Simulation summary

According to r2SCAN+U, La3VO6 (Cmc21) (remark: the magnetic order is undecided) has a magnetization M of 0.20 μB/atom.

According to r2SCAN meta-GGA, Ga$_5$Cu$_2$La (100) (Immm) has a work function of 4.08 eV.

According to r2SCAN+rVV10, chalcopyrite SnMgAs$_2$ has a computed Kane energy parameter of the lowest vertical band-to-band transition of 3.87 eV.

According to r2SCAN meta-GGA, M'-lutetium tantalate has a theoretical density of 9.77 g/cm³, an energy relative to competing phases of -64 meV atom⁻¹ and a cohesive energy of the solid of 7.47 eV atom⁻¹. In experiments on LuTaO4 (phase not stated), the density is 9.75 g/cm³.